DFT results

We ran r2SCAN meta-GGA on Ta4SiC2P [P-6m2] and found that its interband ε2 (3 eV) is 16 and its interband ε2 (5 eV) is 10.

When CaLa3Pt3 [R-3] is calculated with r2SCAN meta-GGA, the interband ε2 (0.5 eV) is 69, the interband ε2 (0.75 eV) is 45, the interband ε2 (1 eV) is 31, the interband ε2 (1.25 eV) is 23, the interband ε2 (1.5 eV) is 15 and the interband ε2 (2 eV) is 9.8.

When Ti2NiPd6 [Fmmm] is calculated with r2SCAN meta-GGA, the interband ε2 (0.5 eV) is 54, the interband ε2 (0.75 eV) is 39, the interband ε2 (1 eV) is 42, the interband ε2 (1.25 eV) is 44, the interband ε2 (1.5 eV) is 40 and the interband ε2 (2 eV) is 29.

When FeNi [P-6m2] is calculated with r2SCAN meta-GGA, the interband ε2 (0.5 eV) is 34, the interband ε2 (0.75 eV) is 40, the interband ε2 (1 eV) is 30, the interband ε2 (1.25 eV) is 33, the interband ε2 (1.5 eV) is 34 and the interband ε2 (2 eV) is 19.

When Co4IrGa5 [P4/mmm] is calculated with r2SCAN meta-GGA, the interband ε2 (3 eV) is 9.8 and the interband ε2 (5 eV) is 9.8.

When Nb2MnFe [Fm-3m] is calculated with r2SCAN meta-GGA, the interband ε2 (3 eV) is 23 and the interband ε2 (5 eV) is 16.

When BaLaMg2 [P4/mmm] is calculated with r2SCAN meta-GGA, the interband ε2 (3 eV) is 8.4 and the interband ε2 (5 eV) is 3.6.

We ran r2SCAN meta-GGA on Ba6AgZn5 [Cmmm] and found that its interband ε2 (0.5 eV) is 38, its interband ε2 (0.75 eV) is 22, its interband ε2 (1 eV) is 22, its interband ε2 (1.25 eV) is 18, its interband ε2 (1.5 eV) is 11 and its interband ε2 (2 eV) is 10.

When ScZr [Pnma] is calculated with r2SCAN meta-GGA, the interband ε2 (0.5 eV) is 54, the interband ε2 (0.75 eV) is 37, the interband ε2 (1 eV) is 31, the interband ε2 (1.25 eV) is 33, the interband ε2 (1.5 eV) is 27 and the interband ε2 (2 eV) is 23.

When Sc5CuAl4 [P4/mmm] is calculated with r2SCAN meta-GGA, the interband ε2 (3 eV) is 12 and the interband ε2 (5 eV) is 8.3.

When Zr4NiZn [I422] is calculated with r2SCAN meta-GGA, the interband ε2 (0.5 eV) is 117, the interband ε2 (0.75 eV) is 73, the interband ε2 (1 eV) is 57, the interband ε2 (1.25 eV) is 36, the interband ε2 (1.5 eV) is 28 and the interband ε2 (2 eV) is 17.

We ran r2SCAN meta-GGA on CaPd3 [R-3m] and found that its interband ε2 (3 eV) is 9.1 and its interband ε2 (5 eV) is 5.0.

When Ta6W5Ge [Immm] is calculated with r2SCAN meta-GGA, the interband ε2 (3 eV) is 19 and the interband ε2 (5 eV) is 18.

When YPt4In6 [I-42m] is calculated with r2SCAN meta-GGA, the interband ε2 (0.5 eV) is 8.5, the interband ε2 (0.75 eV) is 13, the interband ε2 (1 eV) is 14, the interband ε2 (1.25 eV) is 24, the interband ε2 (1.5 eV) is 24 and the interband ε2 (2 eV) is 19.

When Sr2IrZn7 [P-4m2] is calculated with r2SCAN meta-GGA, the interband ε2 (3 eV) is 7.8 and the interband ε2 (5 eV) is 5.4.

We ran r2SCAN meta-GGA on ScZn11Si [C2/m] and found that its interband ε2 (3 eV) is 23 and its interband ε2 (5 eV) is 4.1.

We ran r2SCAN meta-GGA on EuInN [P4/nmm] and found that its interband ε2 (3 eV) is 5.5 and its interband ε2 (5 eV) is 6.1.

When Mn3ZnC2 [P63/mmc] is calculated with r2SCAN meta-GGA, the interband ε2 (3 eV) is 13 and the interband ε2 (5 eV) is 10.

When RbAu3Ga2 [Pnma] is calculated with r2SCAN meta-GGA, the interband ε2 (3 eV) is 9.2 and the interband ε2 (5 eV) is 4.4.

We ran r2SCAN meta-GGA on SrAu6Si [R-3m] and found that its interband ε2 (0.5 eV) is 28, its interband ε2 (0.75 eV) is 34, its interband ε2 (1 eV) is 27, its interband ε2 (1.25 eV) is 24, its interband ε2 (1.5 eV) is 22 and its interband ε2 (2 eV) is 24.

We ran r2SCAN meta-GGA on MnRu2As [Fm-3m] and found that its interband ε2 (0.5 eV) is 21, its interband ε2 (0.75 eV) is 17, its interband ε2 (1 eV) is 23, its interband ε2 (1.25 eV) is 25, its interband ε2 (1.5 eV) is 27 and its interband ε2 (2 eV) is 18.

When ThCo2Si2 [I4/mmm] is calculated with r2SCAN meta-GGA, the interband ε2 (3 eV) is 11 and the interband ε2 (5 eV) is 10.

When Y6SnP2Se3 [C2/m] is calculated with r2SCAN meta-GGA, the interband ε2 (3 eV) is 6.8 and the interband ε2 (5 eV) is 7.4.

When Au3Ga2Sn [Pmma] is calculated with r2SCAN meta-GGA, the interband ε2 (3 eV) is 10 and the interband ε2 (5 eV) is 4.6.

When Mg2GaAs [R-3m] is calculated with r2SCAN meta-GGA, the interband ε2 (3 eV) is 16 and the interband ε2 (5 eV) is 10.

We ran r2SCAN meta-GGA on Zr2IrGe2 [C2/m] and found that its interband ε2 (3 eV) is 17 and its interband ε2 (5 eV) is 12.

When Sc2Rh5Ir [Pbam] is calculated with r2SCAN meta-GGA, the interband ε2 (0.5 eV) is 44, the interband ε2 (0.75 eV) is 49, the interband ε2 (1 eV) is 77, the interband ε2 (1.25 eV) is 75, the interband ε2 (1.5 eV) is 61 and the interband ε2 (2 eV) is 22.

We ran r2SCAN meta-GGA on NiAg2Zn5 [I4/mmm] and found that its interband ε2 (0.5 eV) is 65, its interband ε2 (0.75 eV) is 29, its interband ε2 (1 eV) is 20, its interband ε2 (1.25 eV) is 16, its interband ε2 (1.5 eV) is 12 and its interband ε2 (2 eV) is 15.

When ScHf3Si4 [Pm] is calculated with r2SCAN meta-GGA, the interband ε2 (0.5 eV) is 50, the interband ε2 (0.75 eV) is 40, the interband ε2 (1 eV) is 34, the interband ε2 (1.25 eV) is 28, the interband ε2 (1.5 eV) is 23 and the interband ε2 (2 eV) is 18.

We ran r2SCAN meta-GGA on Ba3Pt4As4 [Immm] and found that its interband ε2 (3 eV) is 7.9 and its interband ε2 (5 eV) is 6.8.

When Mg7Bi3N2 [Cmmm] is calculated with r2SCAN+rVV10, the interband ε2 (0.5 eV) is 9.4, the interband ε2 (0.75 eV) is 7.2, the interband ε2 (1 eV) is 5.7, the interband ε2 (1.25 eV) is 3.8, the interband ε2 (1.5 eV) is 3.8 and the interband ε2 (2 eV) is 5.1.

We ran r2SCAN meta-GGA on La3Pt2Al4 [C2/m] and found that its interband ε2 (3 eV) is 9.1 and its interband ε2 (5 eV) is 7.4.